First-principles data

[PBEsol] TiCrN2 in P-3m1 (remark: not the ground state): density of states within about 0.4 eV of the Fermi level = 0.628 states/eV per atom, spin polarisation near the Fermi level = 35.46 %, largest spin moment on one atom = 2.063 μB
[HISS] SrAu2Ag2 in I4/mmm, No. 139, In_Ag center, 1 in 10: density of states within about 0.4 eV of the Fermi level = 0.318 states/eV per atom
[r2SCAN+SOC] ScZr3Rh12 in P4/mmm, No. 123: density of states within about 0.4 eV of the Fermi level = 0.855 states/eV per atom
[r²SCAN] Y2IrIn in P4/mmm, Cd substituting for In, 1 in 8: density of states within about 0.4 eV of the Fermi level = 0.521 states/eV per atom
[MS-B86bl] Ta8Ir8Al15Pb in I4mm, No. 107: density of states within about 0.4 eV of the Fermi level = 0.289 states/eV per atom
[r²SCAN] MnPd11 in Immm, No. 71 (remark: not the ground state): density of states within about 0.4 eV of the Fermi level = 1.124 states/eV per atom, spin polarisation near the Fermi level = -23.69 %, largest spin moment on one atom = 4.269 μB
[PBEsol] HfNb2TiO8 in C2, No. 5: density of states within about 0.4 eV of the Fermi level = 0.551 states/eV per atom, largest spin moment on one atom = 0.477 μB
[HSE06] Mg6PtIn2 in P31m, No. 157, Cd_In center, 1 in 12: density of states within about 0.4 eV of the Fermi level = 0.309 states/eV per atom
[r²SCAN] HfTiAl4 in F-43m, neutral Ti-on-Hf antisite, 48-atom cell: density of states within about 0.4 eV of the Fermi level = 0.383 states/eV per atom
[rVV10] TiPt4S3Se7 in P3m1, No. 156 (remark: doubtful: the average over energy may be far from the value at the Fermi level itself, and can even change the other way): density of states within about 0.4 eV of the Fermi level = 0.323 states/eV per atom
[r²SCAN] CaNb2Ru3 in P4/mmm, Mn substituting for Ru (14-fold site), 1 in 12: density of states within about 0.4 eV of the Fermi level = 0.440 states/eV per atom
[WC] Ti4O5 in I4/m, No. 87, Pb_Ti center, 1 in 16: density of states within about 0.4 eV of the Fermi level = 0.474 states/eV per atom